Calculated properties

Q: What does PBEsol ΔSCF on r2SCAN+rVV10 geometries give for an O atom (in C3H9O3Si; bonded to C and Si; accepting an H bond from O) of the adsorbed product of the step O-H* + SiPh(OMe)3 → O-Si(OMe)3* + C6H6 on SiO<sub>2</sub> (amorphous, 4.1 surface OH per nm²) (coverage 0.69 per nm²) (remark: its lab check passed, but had no case like this; one small patch, and a learned potential made the glass; the surface is metastable, as it has a lower form; the product may have lower forms)?
A: The BE(O 1s) relative to E<sub>vac</sub> of the surface prior to adsorption (single-line experimental calibration) is 538.61 eV and the O 1s chemical shift referenced to the substrate's own O 1s line is 0.45 eV.